Calculated properties

We ran detailed balance with unit sticking on r²SCAN+rVV10//rev-vdW-DF2 on Al(C2H5)2(dmap) adsorbed on Al-terminated θ-CuAl2(001) (dmap: 1-dimethylamino-2-propoxide) (remark: the same calculation in rev-vdW-DF2 missed its lab check on binding energies) and found that its log10 of the thermal desorption rate constant k_des in s⁻¹ at 200 °C is -0.9, its log10 of the thermal desorption rate constant k_des in s⁻¹ at 300 °C is 2.5 and its log10 of the thermal desorption rate constant k_des in s⁻¹ at 400 °C is 4.9.